Simulation summary

According to r2SCAN meta-GGA, substitutional Ti on the Al site at the Σ7(321)[-111] symmetric tilt grain boundary in CsCl-type NiAl (3.26 solute atoms per nm²) has a shortest Ti-Ni distance of 2.45 Å, a shortest Ti-Al distance of 2.73 Å, a Bader charge of the Ti solute of 1.41 e and an expansion normal to the boundary, relative to the clean one of 0.03 Å.